Computed values

When the reaction Mo(CO)6 → Mo(CO)5* + CO at a full inhibitor layer of benzenethiol (bound by PhSH + NH2* → C6H5S* + NH3; 3.4 per nm²), less one molecule per cell, on NH2/NH-terminated amorphous Si3N4 (4.3 NH2/nm², 4.3 NH/nm²) (1.16 nm² supercell, gas pressure 10 Pa) is calculated with transition-state theory on r²SCAN+rVV10 (remark: not checked against measurements; an unconfirmed saddle; its edge-sharing tetrahedra may be unusually reactive; one patch of a glass that a learned potential made; the slab has a lower form; with estimated vibrations), the Arrhenius activation energy of the reaction from the adsorbed state (250 °C) is 1.35 eV, the log10 of the prefactor of the reaction from the adsorbed state in s⁻¹ (250 °C) is 11.8, the log10 of the rate constant of the reaction from the adsorbed state in s⁻¹ (250 °C) is -1.2, the log10 of the reverse rate constant in s⁻¹ (250 °C) is 4.4 and the log10 of the reaction probability per collision (250 °C) is -14.0.

We ran transition-state theory on r²SCAN+rVV10 on the reaction O-H* + SiH4 → O-SiH3* + H2 on amorphous SiO2 film surface with an areal OH density of 4.1/nm² (1.45 nm² supercell, gas pressure 10 Pa) (remark: this method missed its lab check on sticking probabilities; one patch of a glass that a learned potential made; the slab has a lower form) and found that its Arrhenius activation energy of the reaction from the adsorbed state (250 °C) is 1.32 eV, its log10 of the prefactor of the reaction from the adsorbed state in s⁻¹ (250 °C) is 10.7, its log10 of the rate constant of the reaction from the adsorbed state in s⁻¹ (250 °C) is -2.1, its log10 of the reverse rate constant in s⁻¹ (250 °C) is -10.8 and its log10 of the reaction probability per collision (250 °C) is -14.1.

We ran transition-state theory on r²SCAN+rVV10 on the reaction O-H* + Hf(NMe2)4 → O-Hf(NMe2)3* + HNMe2 (Hf(NMe2)4 = tetrakis(dimethylamido)hafnium) on hydroxylated monoclinic HfO2(-111) slab with a terminal OH density of 2.3 nm⁻² and a bridging OH density of 2.3 nm⁻² (1.31 nm² supercell, gas pressure 10 Pa) (remark: this method missed its lab check on sticking probabilities) and found that its Arrhenius activation energy of the reaction from the adsorbed state (250 °C) is 0.20 eV, its log10 of the prefactor of the reaction from the adsorbed state in s⁻¹ (250 °C) is 12.7, its log10 of the rate constant of the reaction from the adsorbed state in s⁻¹ (250 °C) is 10.8, its log10 of the reverse rate constant in s⁻¹ (250 °C) is 11.0 and its log10 of the reaction probability per collision (250 °C) is 0.0.

We ran transition-state theory on r²SCAN+rVV10 on the reaction O-H* + MoCl5 → O-MoCl4* + HCl at a full inhibitor layer of (dimethylamino)trimethylsilane (bound by SiMe3(NMe2) + H* → SiC3H9* + C2H7N; 2.7 per nm²) on amorphous Al2O3 film surface with an areal OH density of 7.2/nm² (1.11 nm² supercell, gas pressure 10 Pa) (remark: not checked against measurements; one patch of a glass that a learned potential made; the slab has a lower form; with estimated vibrations) and found that its Arrhenius activation energy of the reaction from the adsorbed state (400 °C) is 1.06 eV, its log10 of the prefactor of the reaction from the adsorbed state in s⁻¹ (400 °C) is 11.7, its log10 of the rate constant of the reaction from the adsorbed state in s⁻¹ (400 °C) is 3.8, its log10 of the reverse rate constant in s⁻¹ (400 °C) is 12.1 and its log10 of the reaction probability per collision (400 °C) is -8.8.

We ran transition-state theory on optB88-vdW//r²SCAN+rVV10 on the reaction HfCl4 → HfCl3* + Cl* on clean (110) facet of W (1.13 nm² supercell, gas pressure 10 Pa) (remark: r2SCAN+rVV10 missed its lab check on sticking probabilities) and found that its Arrhenius activation energy of the reaction from the adsorbed state (250 °C) is 0.26 eV, its log10 of the rate constant of the reaction from the adsorbed state in s⁻¹ (250 °C) is 9.7 and its log10 of the forward rate per site in s⁻¹, ignoring the reverse reaction (250 °C) is 4.1.

When the reaction Ru(tmm)(CO)3 → Ru(tmm)(CO)2* + CO* (Ru(tmm)(CO)3 = tricarbonyl(trimethylenemethane)ruthenium) at a full inhibitor layer of acetic acid (bound by AcOH → C2H3O2* + ½ H2; 5.6 per nm²) on bare (100) face of TiN (1.78 nm² supercell, gas pressure 10 Pa) is calculated with transition-state theory on optB88-vdW//r²SCAN+rVV10 (remark: not checked against measurements; from a constrained structure, not a true saddle; its electronic state is in doubt; with estimated vibrations), the Arrhenius activation energy of the reaction from the adsorbed state (250 °C) is 3.34 eV, the log10 of the rate constant of the reaction from the adsorbed state in s⁻¹ (250 °C) is -20.9 and the log10 of the reaction probability per collision (250 °C) is -33.6.

When the reaction thiophene → C4H3S* + H* (by C-H scission) on clean (0001) facet of Ru (1.01 nm² supercell, gas pressure 10 Pa) is calculated with transition-state theory on r²SCAN+rVV10 (remark: this method missed its lab check on sticking probabilities; with estimated vibrations), the Arrhenius activation energy of the reaction from the adsorbed state (250 °C) is 0.74 eV, the log10 of the prefactor of the reaction from the adsorbed state in s⁻¹ (250 °C) is 13.5, the log10 of the rate constant of the reaction from the adsorbed state in s⁻¹ (250 °C) is 6.4, the log10 of the reverse rate constant in s⁻¹ (250 °C) is 7.7 and the log10 of the reaction probability per collision (250 °C) is 0.0.